1. Rb3AuGe4 [Pmmn], P on Ge's site, site 4f at 0.55 0.25 0.56, in the growth that favours it most: r²SCAN with HSE06 band edges (remark: further charges may be stable) formation energy (E_F = E_g/2) 0.43 eV
2. FeHo₂C₄ (110) [No. 72], terminated by Ho over C: r2SCAN surface energy γ 2.23 J m⁻²